WC-type vanadium nitride by PBE => mean Fermi velocity 2.419 10⁵ m/s, shear modulus (Hill average) 258.6 GPa, Young's modulus (Hill average) 616.0 GPa, elastic constant C11 620.0 GPa, elastic constant C12 187.3 GPa, elastic constant C13 126.9 GPa; vs measured: VN (NaCl type, Fm-3m): shear modulus = 142 GPa, Young's modulus = 357 GPa
YbSi in Cmcm, +1% biaxial strain in the (100) plane by PBEsol (remark: doubtful) => mean Fermi velocity 1.112 10⁵ m/s
copper gallium oxide in I4mm, at 8 GPa by LDA => mean Fermi velocity 5.034 10⁵ m/s
L12 PtCu3 by PBE (remark: doubtful) => mean Fermi velocity 5.309 10⁵ m/s
AuBSe2 in P3m1, (0001)-plane biaxial strain: -4.5%, cell clamped out of plane by PBE+D3(BJ) (remark: doubtful) => mean Fermi velocity 10.54 10⁵ m/s
indium antimonide in P4/nmm, constrained to the InBi lattice by vdW-DF-cx => mean Fermi velocity 5.852 10⁵ m/s
ordered NbAs0.5P0.5 in Imm2, (100)-plane biaxial strain: +2%, cell clamped out of plane by PBEsol (remark: doubtful: the k-mesh, or the interpolation on it, may be too coarse) => mean Fermi velocity 3.232 10⁵ m/s
HfZrCSe in R3m, +1.2% biaxial strain in the (0001) plane by WC (remark: doubtful) => mean Fermi velocity 5.271 10⁵ m/s
NbN in Fm-3m by PBE+rVV10L (remark: doubtful) => mean Fermi velocity 8.227 10⁵ m/s
NiAg in Pm-3m by revPBE => mean Fermi velocity 2.336 10⁵ m/s, largest spin moment on one atom 0.200 μB
AgNiPCl in R3m, constrained to the AgNiPBr lattice by PBEsol => mean Fermi velocity 2.249 10⁵ m/s
rock-salt silver fluoride, -1.2% strain applied along the [001] axis by PBEsol => mean Fermi velocity 2.264 10⁵ m/s
CdAl in Fd-3m by PBE => mean Fermi velocity 12.50 10⁵ m/s
ordered Si0.5Ge0.5 in P63/mmc by PBE => mean Fermi velocity 11.68 10⁵ m/s, energy relative to the P21 structure 330.9 meV/atom
GeVCSn in R3m, at 8 GPa by r²SCAN+rVV10 => mean Fermi velocity 5.797 10⁵ m/s
ordered Ti0.5Zr0.5 in Pmmn by PBE (remark: doubtful) => mean Fermi velocity 2.443 10⁵ m/s
cadmium germanium nitride in P-6m2 by LDA (remark: doubtful) => mean Fermi velocity 3.004 10⁵ m/s
PdCuCoSn in P3m1 by vdW-DF-C09 => mean Fermi velocity 1.575 10⁵ m/s
La2ScV in Pmm2 by LDA (remark: doubtful) => mean Fermi velocity 1.930 10⁵ m/s
hcp lanthanum in P63/mmc, (0001)-plane biaxial strain: +3%, cell clamped out of plane by r2SCAN (remark: doubtful) => mean Fermi velocity 4.238 10⁵ m/s
L12 Pt3Pb in Pm-3m by SCAN (remark: doubtful) => mean Fermi velocity 3.266 10⁵ m/s
silver indium selenide in P3m1 by r2SCAN (remark: doubtful) => mean Fermi velocity 2.429 10⁵ m/s
HgInO2 in P4mm, constrained to the AuInO2 lattice by PBE+D3 (remark: doubtful) => mean Fermi velocity 4.740 10⁵ m/s
Si2CGe in R3m, +3% strain applied along the [0001] axis by r²SCAN+rVV10 (remark: doubtful) => mean Fermi velocity 7.926 10⁵ m/s